1. vanadium niobium molybdenum oxide V2NbMoO8 (space group Cmmm), +0.8% uniaxial deformation along [001]: PET-OMat-S (machine-learned potential) (remark: doubtful: it relaxed to a cell whose proportions differ from the given one's by over 8%) energy relative to the unstrained structure 1.619 meV per atom, longitudinal stress in uniaxial tension (+) or compression (−) 3.293 GPa
2. intermetallic LaCeAl2Sn2 (space group P-6m2): PET-OMat-S (machine-learned potential) (remark: without LO-TO splitting) highest-frequency Γ mode without LO–TO splitting 307 cm-1
3. tetragonal CsAuCl3 perovskite (space group I4/mmm): DFT (PBEsol) (remark: doubtful) ε(0) 19
4. proustite (Ag3AsS3), biaxially strained by -1.2% in the (0001) plane: TPSS hole effective mass (harmonic mean over directions) 0.557 m0
5. magnesium zinc oxide MgZn3O4 (space group P3m1): r2SCAN meta-GGA E_f -2.0 eV atom⁻¹
6. SiP (space group C2/m): rVV10 ⟨dNN⟩ (Si site, 4-fold coordination) 2.315 angstrom
7. tantalum manganese carbide Ta3Mn4C7 (space group Cmcm): DFT (PBE) average volume per atom 10 Å³/atom
8. Al2PAs (space group R3m): revPBE+D3(BJ) effective mass of electrons 0.32 m0
9. SiGe (space group Pmma): GW (G0W0@PBE) calculated minimum vertical band gap 1.051 eV
10. potassium manganese iron oxide KMn4Fe3O12 (space group Im-3): r2SCAN meta-GGA magnetization M 0.1 μ_B/atom
11. SrOs4Sb12 (space group Im-3): DFT (PBE) volumetric mass density 9.098 g cm⁻³, mean nearest-neighbor separation 2.714 angstrom, a 9.447 angstrom, ⟨dNN⟩ (Sr site, 12-fold coordination) 3.554 angstrom; vs measured: a = 9.331 Å (filled skutterudite)
12. Ti3Cr3Al2C4 (space group P-3m1): SevenNet-l3i5 (machine-learned potential) (remark: without LO-TO splitting) highest-frequency Γ mode without LO–TO splitting 664 cm-1
13. InGaS2 (space group P63mc): r²SCAN+D3(BJ) calculated minimum vertical band gap 1.408 eV
14. GaAlNP (space group P3m1), +2.4% [11-20] uniaxial strain, lateral dimensions fixed: DFT (PBEsol) mean nearest-neighbor separation 2.039 angstrom, d_min(Ga–first shell) 2.094 angstrom, distance from Ga to its farthest first-shell neighbor 2.350 angstrom
15. intermetallic Ga3Zn (space group Pm-3m): DFT (PBEsol) volumetric mass density 6.814 g cm⁻³, mean nearest-neighbor separation 2.871 angstrom, a 4.060 angstrom, ⟨dNN⟩ (Ga site, 12-fold coordination) 2.871 angstrom
16. Hf2N2O (space group I4/mmm): DFT (PBE) calculated band gap Eg 2.0 eV